Computed values

According to DFT-r2SCAN, HfCu4Al (F-43m) has a shear modulus of 57.7 GPa, a Young's modulus of 154 GPa, a Poisson ratio of 0.33, a density of 9.37 g/cm³, a hydrostatic bulk modulus of 155 GPa and a universal anisotropy index of 0.96.
At the DFT-r2SCAN level, Ga6InZn2 (P4/mmm) shows an absorption of a small sphere in water (400 to 700 nm) of 2.8 μm²/μm³ and an absorption of a small sphere in water (700 to 1350 nm) of 0.90 μm²/μm³.